cyclo[CCHCHCHCH]* -> CHCHCHCHC* on Al/Rh-terminated RhAl(110) was studied in harmonic transition-state theory on optB88-vdW//rev-vdW-DF2 (remark: the same calculation in rev-vdW-DF2 missed its lab check on barriers; the saddle has no imaginary mode on a rigid slab), where its log10(k1/s⁻¹), forward step, T = 200 °C equals 1.1, its log10(k1/s⁻¹), forward step, T = 300 °C equals 3.2, its log10(k1/s⁻¹), forward step, T = 400 °C equals 4.7 and its log10(k_−1/s⁻¹), reverse step, T = 300 °C equals 7.8.